With GGA-PBEsol, we obtain for NbRh5In4 (space group P4/mmm) a softest optical mode frequency at q = 0 (negative if unstable) of 53.23 1/cm.

With r2SCAN meta-GGA, we obtain for the (11-20) surface of Mg2NiSi (space group P63/mmc) (8.2 Å film) a surface energy per unit area of 1.14 J m-2.